Simulation summary

H3PO4-mediated Si–N bond hydrolysis in SiF3–NHCH3 (SiCN cluster model) in water, associative pathway, 3 additional explicit waters, etchant concentration 1 mol/L; ωB97M-V/SMD//B3LYP-D4 (remark: this method missed its lab check); electronic energy of the fourth transition state relative to the separated reactants (Si-O breaks and H transfer) -83.6 kJ/mol; electronic energy of the fourth intermediate (an adduct) with respect to the isolated reactants -122.2 kJ/mol; TS5 electronic energy for the Si–N scission step referenced to the reactants at infinite separation -59.7 kJ/mol; ΔE_elec of the product complex vs. separated reactants -148.1 kJ/mol